Simulation summary

| Crystal | Symmetry | Functional | Density ρ [g/cm³] | Formation energy ΔE$_{cp}$ relative to the most competing phases [meV per atom] | DOS at the Fermi level [per eV per atom] |
|---|---|---|---|---|---|
| SnZnPr | P6$_3$/mmc, #194 | r²SCAN | 7.12 | -84 | 0.19 |